| crystal | symmetry | case | functional | remark | result |
|---|---|---|---|---|---|
| tetragonal rutile stannic oxide | - | defect pair of a F-on-O substitution and a Zn-on-Sn substitution (F_O–Zn_Sn), most stable geometry for each charge state | HSE06 hybrid DFT | the supercell may bias an open shell's anisotropy; not checked against measurements | dE_f/dε for biaxial strain in the (001) plane, tension positive, q = 0 -57 meV/%; dE_f/dε (uniaxial stress ∥ [100], tensile ε > 0, q = 0) -12 meV/% |
| CaF2 | Fm-3m | La on Ca's site next to interstitial F, in its lowest form at each charge | DD-r²SCAN | the supercell may bias an open shell's anisotropy; not checked against measurements | biaxial strain coefficient of the defect formation energy ((001) plane, tensile positive), lowest value over all orientations, charge state +1, Fermi energy at the valence-band edge -143 meV/%; largest (most positive) strain derivative of the formation energy among defect orientations, (001) biaxial tension, charge state +1, Fermi level at the valence band maximum -134 meV/%; dE_f/dε for uniaxial stress ∥ [110] (ε > 0 in tension, q = +1, E_F = E_VBM, min. over orientations) -59 meV/%; upper limit over orientations of the formation energy vs. tensile strain slope, uniaxial stress along [110], charge +1, Fermi energy at the valence band edge -20 meV/% |
| quartz (silicon dioxide) | P3221 | defect pair of an Al-on-Si substitution and a H interstitial (Al_Si–H_i), most stable geometry for each charge state | HSE06 hybrid DFT | the supercell may bias an open shell's anisotropy; not checked against measurements | formation energy shift per percent of tensile biaxial (001) strain, q = +1, at E_F = E_V -63 meV/%; dE_f/dε for uniaxial stress ∥ [100] (ε > 0 in tension, q = +1, E_F = E_VBM, min. over orientations) -51 meV/%; upper limit over orientations of the formation energy vs. tensile strain slope, uniaxial stress along [100], charge +1, Fermi energy at the valence band edge 0 meV/% |
| Cu2O | Pn-3m | Cl on O's site next to Mg on Cu's site, in its lowest form at each charge | r2SCAN meta-GGA | the supercell may bias an open shell's anisotropy; not checked against measurements | biaxial strain coefficient of the defect formation energy ((001) plane, tensile positive), lowest value over all orientations, charge state -1, Fermi energy at the valence-band edge -81 meV/%; largest (most positive) strain derivative of the formation energy among defect orientations, (001) biaxial tension, charge state -1, Fermi level at the valence band maximum 100 meV/%; dE_f/dε for uniaxial stress ∥ [110] (ε > 0 in tension, q = -1, E_F = E_VBM, min. over orientations) -17 meV/%; upper limit over orientations of the formation energy vs. tensile strain slope, uniaxial stress along [110], charge -1, Fermi energy at the valence band edge 32 meV/% |
| β-gallia | - | defect pair of a Sn-on-Ga substitution and a Zn-on-Ga substitution (Sn_Ga–Zn_Ga), most stable geometry for each charge state | HSE06 hybrid DFT | the supercell may bias an open shell's anisotropy; not checked against measurements | formation energy shift per percent of tensile biaxial (001) strain, q = +1, at E_F = E_V -150 meV/%; rate of change of formation energy with axial tensile strain, stress applied along [100] only, charge +1, electron chemical potential at the valence band maximum -19 meV/% |
| β-trisilicon tetranitride | - | defect pair of a Ti-on-Si substitution and a N vacancy (Ti_Si–V_N), most stable geometry for each charge state | HSE06 hybrid DFT | the supercell may bias an open shell's anisotropy; not checked against measurements | dE_f/dε for biaxial strain in the (001) plane, tension positive, q = 0 5 meV/%; strain sensitivity of the defect formation energy under [100] uniaxial tensile stress, signed minimum over orientations (q = 0) -24 meV/%; strain derivative of the defect formation energy for uniaxial stress along [100] (tensile strain positive), charge state 0, maximum over defect orientations 18 meV/% |